Computed values

formula, space group, case, theory, mean distance from P to 4 Zn neighbours (for the defect's P) [Å]
wurtzite ZnO, P63mc, "P on O's site, charge -1, C3v symmetry", RPBE at r2SCAN's lattice, 2.210